{"formula": "TiC", "case": "thin (001)-oriented layer, t ≈ 9 Å, outermost Ti atoms replaced with Zr", "xc": "PW91", "DOS near EF (about ±0.2 eV) [states/eV per atom]": 0.211}
{"formula": "InBi", "sg": "P4/nmm", "case": "(100) surface, 14.9 Å film", "xc": "PBE", "remark": "doubtful", "DOS near EF (about ±0.2 eV) [states/eV per atom]": 0.438}